Computed values

crystal; symmetry; case; method; remark; result
Fe2OsP4Ru; Pm, #6; -; TM; -; "DOS near EF (about ±0.2 eV) 0.362 states/eV per atom; spin polarization near EF -49.92 %; largest single-site spin moment (m_max) 0.302 μB"
Pb2Sn3O8; C2/m; on the lattice of Ca2Sn3O8; RS-DDH; -; calculated bandgap 3.43 eV
Ca2CeIn9; I4/mmm, #139; -; SevenNet-l3i5 (machine-learned potential); -; volume per atom 26.3 Å³/atom
Cs2HfO3; Cmcm, #63; -; HSE06; doubtful: it includes the strain energy of another functional's geometry; total energy with respect to the P21/c structure -78.22 meV/atom